Calculated properties

compound	system	theory	remark	result
non-crystalline In-Ga oxide of metal composition In:Ga = 3:1	O atom (bonded to 4 In; 3.95 Å from the defect) at interstitial H (charge +1; as a hydroxyl; nearest metals In at 2.6 Å, In at 2.7 Å, In at 2.8 Å, Ga at 2.9 Å and In at 3.5 Å)	r2SCAN	not checked against measurements; a learned potential made the glass; without the cell's charged background, about 0.2 eV higher per unit of positive charge; with the core hole its sign may differ	initial-state contribution to the O 1s binding energy shift from the average over O atoms in the defect-free film -0.02 eV; initial-state chemical shift of the O 1s XPS binding energy from the same atom's defect-free value 0.20 eV
monoclinic P21/c Hf0.5Zr0.5O2 co-doped with Al (12.5%) and Nb (12.5%) on the cation sublattice	no applied stress, one SQS realization with cell contents Hf12Zr12Al4Nb4O64	PBEsol	-	mean static dielectric constant at fixed strain 20.9; lowest principal static dielectric constant at constant strain 17.3; intermediate principal static dielectric constant at constant strain 21.8; maximum principal static dielectric constant, strain-clamped 23.6
Al(C2H5)3 on Al/Sc-terminated Al3Sc(111) at an initial Al adatom coverage of 16.4 × 10¹⁴ cm⁻²	slab area 1.16 × 10⁻¹⁴ cm² per cell	RPBE//rev-vdW-DF2	the same calculation in rev-vdW-DF2 missed its lab check on clean surfaces; the surface itself rearranges; an adsorbed state may be short-lived	energy of adsorption (negative = exothermic) -0.36 eV; adsorption energy penalty vs. the clean surface (positive = weaker binding) -0.31 eV
β-Si3N4 (0001) surface with NH2 and NH densities of 6.0 and 6.0 nm⁻², respectively	reaction N-H* + Ta(NtBu)(NEt2)3 → N-Ta(NtBu)(NEt2)2* + HNEt2 (first ligand exchange), slab model with a 1.50 nm² lateral cell	r2SCAN+rVV10	-	zero-point vibrational contribution to the activation energy out of the adsorbed precursor state -0.10 eV; ΔZPE of the transition state relative to the separated reactants -0.10 eV; ZPE(adsorbed state before reaction) − ZPE(separated reactants) 0.00 eV; zero-point energy correction to the reaction energy from the separated reactants to the separated products 0.01 eV
TiN (100), bare	reaction hexyne → C6H10* (in which its C bonds to the surface's N; hexyne = 3-hexyne), 1.16 nm² supercell, gas pressure 10 Pa	transition-state theory on optB88-vdW//r2SCAN+rVV10	r2SCAN+rVV10 missed its lab check on sticking probabilities; with estimated vibrations	lg(k/s⁻¹) for the reaction starting from the adsorbed state, 250 °C 4.1
magnesium- and tantalum-doped TiO2 anatase (2 Mg and 4 Ta in place of titanium in 12 formula units)	minimum-energy configuration among those examined, no residual stress, sp. gr. P-1, anatase parent-cell axes (a ≤ b), monodomain at constant strain and 0 K	LDA	the same calculation in r2SCAN+rVV10 missed its lab check	Tr(ε_static)/3 31.4; static k-value in the a direction 40.4; static dielectric tensor component ε_bb 34.9; static dielectric constant along c 19.0
Ir(111) slab with a p(2×2) array of O adatoms in threefold fcc positions (¼ monolayer)	N atom (bonded to 3 Si, and to Ir of the surface) of intact adsorbed trisilylamine, θ = 0.98 nm⁻²	RPBE ΔSCF on r2SCAN+rVV10 geometries	its lab check passed, but had no case like this; at best metastable, as a reacted form is lower	BE(N 1s) relative to the Fermi edge with single-line experimental calibration 397.99 eV
interstitial B at the Σ11 (113)[1-10] symmetric tilt grain boundary in fluorite CoSi2	2.13 solutes per nm² of boundary	r2SCAN	-	min. B-Co interatomic distance, d_min 2.05 Å; min. B-Si interatomic distance, d_min 2.08 Å; GB expansion along the plane normal, referenced to the clean GB 0.14 Å